{"formula": "V_C near SiO2/4H-SiC on the polar (0001) and (000-1) faces", "case": "3.1 Å into 4H-SiC from interface 2 (C face, (000-1), 4H-SiC/SiO2), site bonded to 4 Si", "xc": "r2SCAN", "remark": "one site in one model; the same calculation in HSE06 missed its lab check", "(+2/+1) charge transition level above the VBM of 4H-SiC [eV]": 0.87, "(-1/-2) charge transition level above the VBM of 4H-SiC [eV]": 2.45}